First-principles data

Q: What does HSE06 give for CsRb3TeHI [Imm2, no. 44] (applied [100]–[010] shear of +4.5%)?
A: The calculated smallest direct gap is 2.844 eV.

Q: What does AM05 give for MgHgZn2S4 [P3m1]?
A: The calculated smallest direct gap is 1.055 eV.

Task: estimate the PBEsol result for NbPtIn [F-43m].
Answer: hole mass (harmonic mean over directions) 0.176 m_e, shear modulus (Hill average) 65.90 GPa, Young's modulus (Hill average) 174.7 GPa, elastic constant C11 242.7 GPa and elastic constant C12 129.3 GPa

Task: estimate the HSE06+D3(BJ) result for Zr2SiAsTe2 [P-4m2, no. 115] ((001)-plane biaxial strain: +0.75%).
Answer: lowest optical phonon at the zone centre (negative if imaginary) 82.94 cm⁻¹

Task: estimate the SCAN result for Hf2SnAs3 [P-4m2].
Answer: volume 19.7 Å³/atom

Q: What does r2SCAN give for MgCdGa4O8 [F-43m]?
A: The energy of formation is -2.10 eV/atom.

Task: estimate the vdW-DF3-opt2 result for Nb2Si [P63/mmc, no. 194].
Answer: energy of formation -0.34 eV/atom

Q: What does r2SCAN give for RbKPtH2 [R3m, no. 160]?
A: The lattice constant a is 5.139 Å, the lattice constant c is 17.57 Å, the density is 3.987 g/cm³ and the mean distance to the nearest neighbour is 2.109 Å.